DFT results

## W (110), bare, reaction HfCp2Cl2 → Hf(C5H5)2Cl* + Cl* (HfCp2Cl2 = dichlorobis(cyclopentadienyl)hafnium) at a full inhibitor layer of (dimethylamino)trimethylsilane (bound by SiMe3(NMe2) → SiC5H14N* + ½ H2; 2.0 per nm²), 1.48 nm² cell
r2SCAN+rVV10 results
remark: its electronic state is in doubt; the inhibitors move aside, over an unknown barrier
partial charge of the reacting W atom at the transition state from Bader analysis: -0.03 e
partial charge of the reacting Hf atom at the transition state from Bader analysis: 1.96 e
partial charge of the reacting Cl atom at the transition state from Bader analysis: -0.73 e